Simulation summary

r²SCAN+rVV10 predicts that AsTe3 (Cmmm) has an elastic modulus c11 of 122 GPa, an elastic modulus c12 of 35.5 GPa, an elastic modulus c13 of 32.3 GPa, an elastic modulus c22 of 89.0 GPa, an elastic modulus c23 of 72.5 GPa and an elastic modulus c33 of 80.1 GPa.
r²SCAN predicts that Nb3Pd (Cmmm) has an elastic modulus c11 of 237 GPa, an elastic modulus c12 of 160 GPa, an elastic modulus c13 of 156 GPa, an elastic modulus c22 of 277 GPa, an elastic modulus c23 of 123 GPa and an elastic modulus c33 of 293 GPa.
r²SCAN gives PdRhAs (P4/nmm) an elastic modulus c11 of 223 GPa, an elastic modulus c12 of 131 GPa, an elastic modulus c13 of 124 GPa, an elastic modulus c33 of 305 GPa, an elastic modulus c44 of 22.1 GPa and an elastic modulus c66 of 81.8 GPa.
r²SCAN predicts that Hf3Co (Cmcm) has an elastic modulus c44 of 36.1 GPa, an elastic modulus c55 of 52.2 GPa and an elastic modulus c66 of 58.5 GPa.
r²SCAN predicts that manganese gallium sulfide (C2/c) has an elastic modulus c46 of -9.0 GPa.
r²SCAN gives SrZnF4 (P21/c) an elastic modulus c11 of 104 GPa, an elastic modulus c12 of 50.5 GPa, an elastic modulus c13 of 56.6 GPa, an elastic modulus c22 of 118 GPa, an elastic modulus c23 of 74.2 GPa and an elastic modulus c33 of 132 GPa.
r²SCAN predicts that Zr2ON2 (P1) has an elastic modulus c45 of 6.5 GPa, an elastic modulus c46 of 0.4 GPa and an elastic modulus c56 of 0.3 GPa.
r²SCAN+rVV10 gives Pt3PdS8 (R-3m) an elastic modulus c11 of 169 GPa, an elastic modulus c12 of 55.0 GPa, an elastic modulus c13 of 16.4 GPa, an elastic modulus c33 of 36.1 GPa, an elastic modulus c44 of 8.5 GPa and an elastic modulus c14 of 1.8 GPa.
r²SCAN predicts that InPtMg2Ba (I4mm) has an elastic modulus c11 of 59.7 GPa, an elastic modulus c12 of 34.5 GPa, an elastic modulus c13 of 43.4 GPa, an elastic modulus c33 of 66.3 GPa, an elastic modulus c44 of 22.5 GPa and an elastic modulus c66 of 13.9 GPa.
r²SCAN+rVV10 predicts that C12H11CuIN3O (P-1) has an elastic modulus c45 of 1.6 GPa, an elastic modulus c46 of 1.5 GPa and an elastic modulus c56 of 0.2 GPa.
r²SCAN gives Ni8Co4Fe (C2/m) an elastic modulus c11 of 350 GPa, an elastic modulus c12 of 186 GPa, an elastic modulus c13 of 109 GPa, an elastic modulus c22 of 262 GPa, an elastic modulus c23 of 204 GPa and an elastic modulus c33 of 324 GPa.
r²SCAN gives NiMg3La (P21/m) an elastic modulus c46 of 11.2 GPa.